DFT results

We ran r2SCAN+SOC on Ge substituting for Se in Ga2Se2Te [I41md] (1 in 16) (remark: doubtful: it includes the strain energy of another functional's geometry) and found that its substitution energy is 2.39 eV.
We ran LDA on Zn replacing Cu (Zn_Cu) in Ca3Cu2 [No. 127] (1 in 12) (remark: doubtful: it includes the strain energy of another functional's geometry) and found that its substitution energy is -0.24 eV.
We ran PBEsol on Ir substituting for Ru in MgSc3Ru2 [P4/mmm] (1 in 8) and found that its substitution energy is -1.00 eV.
We ran WC on Pb substituting for Al in AgAlGeO4 [I-4] (1 in 5) (remark: doubtful: it includes the strain energy of another functional's geometry) and found that its substitution energy is 6.13 eV.
We ran PBEsol on Sn substituting for Bi in SrAgBiSe3 [P21/m] (1 in 4) (remark: doubtful) and found that its substitution energy is 0.36 eV.
We ran PBEsol on In replacing Ga (In_Ga) (site 3 of 4) in Ga6PSb5 [No. 25] (1 in 24) and found that its substitution energy is 0.29 eV.
We ran r2SCAN on Al replacing Zn (Al_Zn) in ordered Mg0.25Cd0.5Zn0.25Te [No. 6] (1 in 4) (remark: doubtful) and found that its substitution energy is 1.14 eV.
We ran LAK on N replacing P (N_P) (next to 3 Nb and 3 Ta) in TaNbMoP3 [No. 156] (1 in 12) (remark: doubtful: it includes the strain energy of another functional's geometry) and found that its substitution energy is 1.14 eV.
When Ni replacing Cu (Ni_Cu) (next to 4 Cu and 8 Rh) in Rh4Cu5 [No. 139] (1 in 15) is calculated with r2SCAN, the substitution energy is 0.06 eV.
When Zr replacing Hf (Zr_Hf) (3-fold site) in Hf5Co2Sb [No. 69] (1 in 20) is calculated with HSE06 (remark: doubtful: it includes the strain energy of another functional's geometry), the substitution energy is -0.09 eV.
When Ge replacing Si (Ge_Si) (4-fold site) in Sr2MgAu4Si3 [No. 115] (1 in 12) is calculated with BEEF-vdW (remark: doubtful: it includes the strain energy of another functional's geometry), the substitution energy is -0.25 eV.
We ran r2SCAN on Ge substituting for Sn (site 3 of 3) in Mg6Sn5Bi [C2/m] (1 in 10) and found that its substitution energy is 0.21 eV.
When K replacing Ag (K_Ag) in AgHg2BSe4 [No. 82] (1 in 4) is calculated with PBEsol+D3(BJ) (remark: doubtful: it includes the strain energy of another functional's geometry), the substitution energy is -1.30 eV.
When Pd replacing Mo (Pd_Mo) in 2H-molybdenum diselenide (1 in 8) is calculated with PBEsol (remark: doubtful: it includes the strain energy of another functional's geometry), the substitution energy is 3.29 eV.
We ran rVV10 on Bi replacing Pt (Bi_Pt) in TiPtTe4 [No. 164] (1 in 4) and found that its substitution energy is 1.87 eV.
When Co replacing Ni (Co_Ni) (next to 4 Fe and 8 Ni) in Fe3Pt2Ni7 [No. 123] (1 in 28) is calculated with PBEsol, the substitution energy is 0.15 eV.